We ran transition-state theory on rev-vdW-DF2//r2SCAN+rVV10 on the reaction RuO4 → RuO3* + O* at a full inhibitor layer of butylphosphonic acid (bound by BuPO3H2 → PC4H10O3* + ½ H2; 5.7 per nm²), less one molecule per cell, on clean (0001) facet of Ru (1.57 nm² cell, gas at 10 Pa) (remark: not checked against measurements; from a constrained structure, not a true saddle; other bonds change too; the adsorbed precursor is ionized, so this holds only at about one per cell; the rate leaves out the wait in a deeper state, so may be far too fast; the reference layer relaxed to a lower form; the top is only an upper limit; the top may be a constrained point on the way into the layer; with estimated vibrations) and found that its Arrhenius activation energy of the reaction from the adsorbed state (250 °C) is 0.15 eV.
When the reaction Ru(tmm)(CO)3 → Ru(tmm)(CO)2* + CO* (Ru(tmm)(CO)3 = tricarbonyl(trimethylenemethane)ruthenium) at a full inhibitor layer of p-toluidine (bound by toluidine → C7H8N* + ½ H2; 5.6 per nm²) on clean TiN(100) (1.78 nm² cell, gas at 10 Pa) is calculated with transition-state theory on r2SCAN+rVV10 (remark: not checked against measurements; a surface atom is drawn up, over an unknown barrier; from a constrained structure, not a true saddle; its electronic state is in doubt; with estimated vibrations), the Arrhenius activation energy of the reaction from the adsorbed state (250 °C) is 6.43 eV, the log10 of the prefactor of the reaction from the adsorbed state in s⁻¹ (250 °C) is 11.3, the log10 of the rate constant of the reaction from the adsorbed state in s⁻¹ (250 °C) is -50.6 and the log10 of the reaction probability per collision (250 °C) is -65.6.
When the reaction MoF6 → MoF5* + F* at a full inhibitor layer of aniline (bound by aniline → C6H6N* + ½ H2; 2.7 per nm²) on bare W(110) (1.48 nm² cell, gas at 10 Pa) is calculated with transition-state theory on optB88-vdW//r2SCAN+rVV10 (remark: not checked against measurements; from a constrained structure, not a true saddle; with estimated vibrations), the Arrhenius activation energy of the reaction from the adsorbed state (400 °C) is 0.40 eV, the log10 of the rate constant of the reaction from the adsorbed state in s⁻¹ (400 °C) is 10.2, the log10 of the reverse rate constant in s⁻¹ (400 °C) is 9.8 and the log10 of the forward rate per site in s⁻¹, ignoring the reverse reaction (400 °C) is 4.1.
We ran transition-state theory on r2SCAN+rVV10 on the reaction O-H* + Co(iPr-amd)2 → O-Co(iPr-amd)* + HiPr-amd (Co(iPr-amd)2 = bis(N,N'-diisopropylacetamidinato)cobalt) on methylated amorphous SiO2 (a model of SiOCH), with 2.8 Si-CH3 and 1.4 OH per nm² (1.45 nm² cell, gas at 10 Pa) (remark: this method missed its lab check on sticking probabilities; one patch of a glass that a learned potential made; the slab may have a lower form) and found that its Arrhenius activation energy of the reaction from the adsorbed state (250 °C) is 0.15 eV, its log10 of the prefactor of the reaction from the adsorbed state in s⁻¹ (250 °C) is 11.8, its log10 of the rate constant of the reaction from the adsorbed state in s⁻¹ (250 °C) is 10.3, its log10 of the reverse rate constant in s⁻¹ (250 °C) is 6.9 and its log10 of the reaction probability per collision (250 °C) is -0.4.
We ran transition-state theory on rev-vdW-DF2//r2SCAN+rVV10 on the reaction O-H* + ZrCl4 → O-ZrCl3* + HCl at a full inhibitor layer of (dimethylamino)trimethylsilane (bound by SiMe3(NMe2) + H* → SiC3H9* + C2H7N; 2.5 per nm²), less one molecule per cell, on amorphous HfO2 with 6.7 OH per nm² (1.19 nm² cell, gas at 10 Pa) (remark: not checked against measurements; one patch of a glass that a learned potential made; with estimated vibrations) and found that its Arrhenius activation energy of the reaction from the adsorbed state (250 °C) is 0.72 eV, its log10 of the rate constant of the reaction from the adsorbed state in s⁻¹ (250 °C) is 6.2, its log10 of the reverse rate constant in s⁻¹ (250 °C) is 9.7 and its log10 of the reaction probability per collision (250 °C) is 0.0.
We ran transition-state theory on optB88-vdW//r2SCAN+rVV10 on the reaction Si-H* + MoO2Cl2 → Si-(MoO2Cl2·H)* on Si(100)-(2×1) with H-Si-Si-H surface dimers (one H per dimer atom) (1.18 nm² cell, gas at 10 Pa) (remark: r2SCAN+rVV10 missed its lab check on sticking probabilities; a lower, reacted state exists; with estimated vibrations) and found that its Arrhenius activation energy of the reaction from the adsorbed state (250 °C) is 0.67 eV, its log10 of the rate constant of the reaction from the adsorbed state in s⁻¹ (250 °C) is 5.5, its log10 of the reverse rate constant in s⁻¹ (250 °C) is 5.0 and its log10 of the forward rate per site in s⁻¹, ignoring the reverse reaction (250 °C) is -2.8.
We ran transition-state theory on rev-vdW-DF2//r2SCAN+rVV10 on the reaction O-H* + MoO2Cl2 → O-MoO2Cl* + HCl at a full inhibitor layer of butylsilane (bound by SiH3(nBu) + H* → SiC4H11* + H2; 2.7 per nm²) on a-Al2O3 with an OH site density of 7.2 sites/nm² (1.11 nm² cell, gas at 10 Pa) (remark: not checked against measurements; one patch of a glass that a learned potential made; the slab has a lower form; with estimated vibrations) and found that its Arrhenius activation energy of the reaction from the adsorbed state (400 °C) is 0.39 eV, its log10 of the rate constant of the reaction from the adsorbed state in s⁻¹ (400 °C) is 10.3, its log10 of the reverse rate constant in s⁻¹ (400 °C) is 10.5 and its log10 of the reaction probability per collision (400 °C) is -3.2.
We ran transition-state theory on r2SCAN+rVV10 on the reaction Hf(NMe2)4 → C8H23HfN4* + H* (by C-H scission; Hf(NMe2)4 = tetrakis(dimethylamido)hafnium) at a full inhibitor layer of butanoic acid (bound by nPrCOOH → C4H7O2* + ½ H2; 6.1 per nm²), less one molecule per cell, on clean (111) facet of Cu (1.48 nm² cell, gas at 10 Pa) (remark: not checked against measurements; an unconfirmed saddle; the inhibitors move aside, over an unknown barrier; with estimated vibrations) and found that its Arrhenius activation energy of the reaction from the adsorbed state (250 °C) is 2.26 eV, its log10 of the prefactor of the reaction from the adsorbed state in s⁻¹ (250 °C) is 9.9, its log10 of the rate constant of the reaction from the adsorbed state in s⁻¹ (250 °C) is -11.9 and its log10 of the reaction probability per collision (250 °C) is -26.1.
We ran transition-state theory on ωB97M-V//r2SCAN+rVV10 on the reaction MoO2(acac)* + H2 → MoHO2* + Hacac on amorphous MoO3 with 4.1 OH per nm² (a model of molybdenum's native oxide), carrying the product of O-H* + MoO2(acac)2 → O-MoO2(acac)* + Hacac (1.46 nm² cell, gas at 10 Pa) (remark: not checked against measurements; from a constrained structure, not a true saddle; one patch of a glass that a learned potential made; the precursor's own reaction is doubtful; with estimated vibrations) and found that its Arrhenius activation energy of the reaction from the adsorbed state (250 °C) is 1.69 eV, its log10 of the rate constant of the reaction from the adsorbed state in s⁻¹ (250 °C) is -5.1 and its log10 of the reaction probability per collision (250 °C) is -17.4.
When the reaction Ru(C5H5)* + H2 → RuH(C5H5)* + H* (with that H on an atom that held the fragment) on β-Si3N4(0001) with 6.0 OH and 6.0 NH per nm², carrying the product of O-H* + RuCp2 → O-Ru(C5H5)* + CpH (1.50 nm² cell, gas at 10 Pa) is calculated with transition-state theory on HSE06-D3(BJ)//r2SCAN+rVV10 (remark: not checked against measurements; a higher saddle may lie on the way; an unconfirmed saddle; from a constrained structure, not a true saddle; the slab has a lower form), the Arrhenius activation energy of the reaction from the adsorbed state (250 °C) is 0.97 eV, the log10 of the rate constant of the reaction from the adsorbed state in s⁻¹ (250 °C) is 3.3, the log10 of the reverse rate constant in s⁻¹ (250 °C) is 8.1 and the log10 of the forward rate per site in s⁻¹, ignoring the reverse reaction (250 °C) is -1.5.